First-principles data

At the OFR2 level, PdNb2Se6 [C2/m] (+1.5% biaxial strain in the (100) plane) shows a density of electronic states g(E) within roughly 0.2 eV on either side of the Fermi level of 0.563 states/eV per atom.
According to MS-B86bl, Ag2Cu4Au3Sn3 [P3m1] has a density of electronic states g(E) within roughly 0.4 eV on either side of the Fermi level of 0.243 states/eV per atom.
According to DFT-r2SCAN, LiNiO2 [I41/amd] has a density of electronic states g(E) within roughly 0.2 eV on either side of the Fermi level of 0.264 states/eV per atom.
At the DFT-r2SCAN level, BaCaRu2O6 [Pmn2_1] (at 7.5 GPa) shows a volume per atom of 12 A^3/atom.
At the DFT-r2SCAN level, Ni2AuAgSb4 [P2/m] shows a bulk modulus K of 95 GPa.
At the r2SCAN+SOC level, Ag3In2 [C2/m] shows a density of electronic states g(E) within roughly 0.2 eV on either side of the Fermi level of 0.262 states/eV per atom.
At the vdW-DF-cx level, Sr2SH2 [P-3m1] (+2.25% shear strain between [1-100] and [0001]) shows an elastic strain energy of 1.074 meV per atom and a shearing stress (τ) of 0.732 GPa.
According to DFT-PBEsol, Sc3PS2 [C2/c] has a volume per atom of 17 A^3/atom.
At the SevenNet-0 (machine-learned potential) level, Na2MgCdF6 [R3] shows a formation energy from the elements of -2.8 eV atom⁻¹.
According to DFT-r2SCAN, In3AlNAs3 [P3m1] has a theoretical density of 5.372 g/cm³, a mean nearest-neighbour distance of 2.404 Å, a unit-cell parameter a of 4.041 Å, a cell length c of 13.34 Å and an average In-site bond length (first coordination sphere) of 2.478 Å.
At the DFT-r2SCAN level, Fe3PtPdNi7 [Fmmm] shows a magnetic moment of 1.3 μB per atom.
According to DFT-HSE06, Sr2LuInTe4 [P2/m] (on the lattice of Sr2LaInTe4) has a calculated direct band gap of 1.215 eV.